Calculated properties

Compound, Method, Result
Fm-3m NaH(100) on I-42d CuGaSe2(101), r2SCAN+rVV10 with HSE06 band edges, valence band offset Ev(NaH) − Ev(CuGaSe2) -0.994 eV; conduction band offset Ec(NaH) − Ec(CuGaSe2) 2.54 eV
cubic GeTe(110) with a Sr3P2O8(01-12) overlayer, r2SCAN+rVV10 with HSE06 band edges, valence band offset Ev(Sr3P2O8) − Ev(GeTe) -3.83 eV; conduction band offset Ec(Sr3P2O8) − Ec(GeTe) 3.42 eV
"Fm-3m CaSe(100) on Fd-3m Ge(100), fit 4", r2SCAN+rVV10 with HSE06 band edges, valence band offset Ev(CaSe) − Ev(Ge) -1.75 eV; conduction band offset Ec(CaSe) − Ec(Ge) 0.424 eV
AlInAs2(100) [zincblende (110)] with a TiO2(101) (I41/amd) overlayer, r2SCAN+rVV10 with HSE06 band edges, valence band offset Ev(TiO2) − Ev(AlInAs2) -2.46 eV; conduction band offset Ec(TiO2) − Ec(AlInAs2) -0.265 eV